Simulation summary

* Ca4RuIrRh2N4 [Fmmm]: optB88-vdW (remark: doubtful: it includes the strain energy of another functional's geometry) mixing energy relative to Ca2IrRhN2 and Ca2RuRhN2 in the Pmmm structure -3.517 meV/atom